When orthorhombic NaLi4CuN2 in Imm2 (temperature: 300) is calculated with Boltzmann equation in PET-MAD, on a structure that the potential relaxed and DFT didn't, the direction-averaged lattice thermal conductivity at 300 K from the phonon BTE with a machine-learning interatomic potential is 2.81 W/mK, the largest principal value of the lattice thermal conductivity tensor at 300 K (machine learning interatomic potential, phonon BTE) is 3.29 W/mK, the κL along the lowest-κ direction at 300 K (MLIP, BTE) is 2.47 W/mK, the lattice thermal conductivity anisotropy ratio κ_max/κ_min at 300 K (BTE, machine-learned potential) is 1.33, the isotropic average of κl at 300 K in the absence of isotopic disorder (MLFF-based Boltzmann transport calculation) is 2.83 W/mK and the average phonon linewidth-to-frequency ratio at 300 K from the Boltzmann transport equation with a machine-learned interatomic potential is 7.4 %. We ran Boltzmann equation in PET-OMAD, on a structure that the potential relaxed and DFT didn't on monoclinic KGaSe2 in C2/c (temperature: 300) and found that its direction-averaged lattice thermal conductivity at 300 K from the phonon BTE with a machine-learning interatomic potential is 0.84 W/mK, its largest principal value of the lattice thermal conductivity tensor at 300 K (machine learning interatomic potential, phonon BTE) is 1.65 W/mK, its κL along the lowest-κ direction at 300 K (MLIP, BTE) is 0.44 W/mK, its lattice thermal conductivity anisotropy ratio κ_max/κ_min at 300 K (BTE, machine-learned potential) is 3.77, its isotropic average of κl at 300 K in the absence of isotopic disorder (MLFF-based Boltzmann transport calculation) is 0.85 W/mK and its average phonon linewidth-to-frequency ratio at 300 K from the Boltzmann transport equation with a machine-learned interatomic potential is 7.0 %.